| Crystal | Space group | Functional | BSE refractive index at 589 nm |
|---|---|---|---|
| Ba₂TlTaO₆ | Fm3̄m | HSE06+BSE | 2.278 |